Calculated properties

| Compound | Symmetry | Functional | Remark | Hole conductivity effective mass (directional harmonic mean) [mₑ] |
|---|---|---|---|---|
| SnGe2Si3N8 | #5 | PBEsol | doubtful | 1.335 |